Calculated properties

| compound | theory | remark | thermochemical threshold energy at 0 K [eV] |
|---|---|---|---|
| gas-phase negative ion formation via e⁻ + SnOI → SnI⁻ + O | CCSD(T)//ωB97X-D3(BJ) | not checked against measurements | 1.79 |